Simulation summary

With scalar-relativistic Hartree-Fock, we obtain for an isolated pair of neutral Co and Os atoms (lowest electronic state found, relative to the separate atoms) (remark: not checked against measurements) a potential energy of interaction with the atoms 0.35 Å apart of 7353.5 eV, a potential energy of interaction with the atoms 0.4 Å apart of 4959.6 eV, a potential energy of interaction with the atoms 0.45 Å apart of 3462.4 eV, a potential energy of interaction with the atoms 0.5 Å apart of 2484.4 eV, a potential energy of interaction with the atoms 0.6 Å apart of 1334.4 eV and a potential energy of interaction with the atoms 0.7 Å apart of 722.7 eV.
With CCSD(T)//PBE0-D3(BJ), we obtain for the gas-phase reaction AlH2(N(CH3)2) → AlH3 + CH3NCH2 (remark: the same calculation in ωB97M-V missed its lab check on main-group barriers; the saddle lies below the separated products) a ΔH‡ at 298 K for one step of 163.3 kJ mol⁻¹.
With transition-state theory on optB88-vdW//r²SCAN+rVV10, we obtain for the reaction Ru(tmm)(CO)3 → Ru(tmm)(CO)2* + CO (Ru(tmm)(CO)3 = tricarbonyl(trimethylenemethane)ruthenium) at a full inhibitor layer of (dimethylamino)dimethyl(octyl)silane (bound by SiMe2(nOct)(NMe2) + H* → SiC10H23* + C2H7N; 0.7 per nm²) on SiOCH model surface of methylated a-SiO2 (2.8 Si-CH3/nm², 1.4 OH/nm²) (1.45 nm² periodic slab, gas held at 10 Pa) (remark: not checked against measurements; one patch of a glass that a learned potential made; the slab may have a lower form; with estimated vibrations) an Arrhenius activation energy at 250 °C, relative to the adsorbed state of 1.93 eV, a common logarithm of the forward reaction rate coefficient (per second, from the adsorbed state) at 250 °C of -5.5, a log10(k_rev/s⁻¹) at 250 °C of 9.7, an Ea,des of the gaseous product at 250 °C (Arrhenius) of 0.27 eV, a log10 of the desorption rate constant of the gaseous product in s⁻¹ at 250 °C of 11.4 and a log10 of the probability of reaction per gas-surface collision at 250 °C of -17.2.
With r²SCAN-D4//ωB97X-D3(BJ), we obtain for the gas-phase dissociative electron attachment e⁻ + MgCl(NMe2) → Mg(NMe2) + Cl⁻ (remark: not checked against measurements) a thermochemical onset at 0 K of 1.17 eV.
With r²SCAN, we obtain for BaPdAs2 [Cmcm] (r2SCAN structure, axes c < a < b) a resistivity–mean free path product for transport along a, constant-λ approximation of 20.4 ×10⁻¹⁶ Ω m², a b-axis ρ₀λ figure of merit in the constant-mean-free-path approximation of 68.6 ×10⁻¹⁶ Ω m², a (ρ₀λ)_c, constant mean free path of 15.8 ×10⁻¹⁶ Ω m² and a resistivity scaling figure of merit ρλ (constant-λ approximation, from orientation-averaged σ) of 23.6 ×10⁻¹⁶ Ω m².
With PBEsol on rescaled r²SCAN geometries, we obtain for O at a vacancy trap site in Al (aluminium) [Fm-3m] (O coordinated by 3 Al, vacancy formation energy included, O referenced to gas-phase O2) (remark: not checked against measurements) a solution energy without ZPE correction of -2.80 eV and a ZPE-corrected solution energy (ZPE from r2SCAN) of -2.76 eV.
Calculations on aluminum-doped Ga0.75Sc0.25N, hexagonal BN-like polymorph with planarity enforced, 50% cation-site doping (zero pressure, one Al24Sc12Ga12N48 SQS) with r²SCAN+rVV10 yield a volume/cation of 21.79 Å^3 and a c/a of 1.277.
With r²SCAN ΔSCF on r²SCAN+rVV10 geometries, we obtain for a surface Al atom (bonded to 6 Ni and 4 Al, and to F of the adsorbate; 0.1 Å above the adsorbate-free surface's top heavy atom; Al-Ni 2.46 to 2.65 Å, Al-Al 2.75 to 2.99 Å, Al-adsorbate F 1.87 Å; one of 2 alike) beside reacted SF6 (split into F3S (on Ni) and 3 × F (on Al)) on clean NiAl(110) (adsorbate coverage of 1.08 per nm²) (remark: its lab check passed, but had no case like this; its calibration, in a metal, may not carry over; other products may be lower) an Al 2p3/2 binding energy (referenced to the Fermi level, calibrated to one measured line) of 72.90 eV.